HSE06 ΔSCF on r2SCAN geometries gives an O atom (of a hydroxyl; neighbours In at 2.13 Å (which has 5 O), In at 2.19 Å (6 O); H at 0.987 Å; 0.99 Å from the defect) at interstitial H (charge +1; as a hydroxyl; nearest metals In at 2.6 Å, In at 2.6 Å, In at 2.9 Å, Ga at 3.1 Å and In at 3.1 Å) in low-density a-InGaZnO4 (ρ = 5.24 g/cm³) (remark: a learned potential made the glass; without the cell's charged background, about 0.2 eV higher per unit of positive charge) an O 1s chemical shift in binding energy, referenced to the average of all O sites in the defect-free film of 0.96 eV.